First-principles data

Task: estimate the PBEsol result for MgMn6Sn6 (space group P6/mmm) (no spin) (remark: doubtful).
Answer: DOS within ~0.4 eV of EF 1.586 states/eV per atom

Task: estimate the PBE result for C6Si3Ta2V (space group P3m1).
Answer: DOS within ~0.4 eV of EF 0.396 states/eV per atom